Simulation summary

crystal; symmetry; case; theory; γ_surf [J/m2]
LiPd2Ga; P4/mmm; (001) facet; DFT-r2SCAN; 1.4
Ti3CN; C2/m; (010) facet; DFT-r2SCAN; 2.6
beryllium silicate (Be2SiO4); R-3; (0001) facet; DFT-r2SCAN; 1.4
NaLiTe6; P3m1; (11-22) surface; r2SCAN+rVV10; 0.3